{"formula": "the gas-phase protolysis Ga(C2H5)(NH2)2 + NH3 → Ga(NH2)3 + C2H6", "xc": "ωB97M-V//ωB97X-D3(BJ)", "remark": "this method missed its lab check on activation energies", "enthalpy of activation at 298 K (singlet pathway, from separated reactants) [kJ/mol]": 106.5}
{"formula": "gas-phase reaction of VCl4 with (CH3)3CNH2 to form V((CH3)3CNH)Cl3 by proton transfer and HCl elimination", "xc": "PBE0-D3(BJ)//ωB97X-D3(BJ)", "remark": "the same calculation in ωB97M-V missed its lab check on activation energies", "activation enthalpy ΔH‡ at 298 K for the doublet pathway from isolated reactants [kJ/mol]": 24.3}